With DD-RSH-CAM, we obtain for a H interstitial (H_i) in TiSn3O8 (space group Immm) (remark: further charges may be stable) a 300 K emission peak width (FWHM) for capture of a VBM hole by the 0 charge state of 0.74 eV.

Calculations on a substitutional Nb impurity at the Te site (Nb_Te) in Ag2TeS3 (space group Cc) with r2SCAN with HSE06 band edges yield an emission FWHM at room temperature for electron capture in charge state +1 of 0.36 eV.